First-principles data

HISS predicts that substitutional F at the O site in amorphous In$_{2}$O$_{3}$ (remark: a learned potential made the glass; not checked against measurements; the sites that gave a value needn't be typical) has an intersite standard deviation of the energy change on filling the oxygen vacancy (per ½F$_{2}$ consumed, vacant site charge 0, filled site charge +1, ε$_{F}$ at the CBM) of 0.37 eV and an intersite standard deviation of the energy change on filling the oxygen vacancy (per ½F$_{2}$ consumed, vacant site charge +2, filled site charge +1, ε$_{F}$ at the CBM) of 0.51 eV.
scalar-relativistic r2SCAN predicts that an isolated neutral P–Rh atom pair (lowest electronic state found) has a HOMO energy at 0.2 Å of -6.78 eV, a HOMO energy at 0.25 Å of -6.97 eV, a HOMO energy at 0.3 Å of -7.06 eV, a HOMO energy at 0.35 Å of -5.46 eV, a HOMO energy at 0.4 Å of -5.29 eV and a HOMO energy at 0.45 Å of -5.12 eV.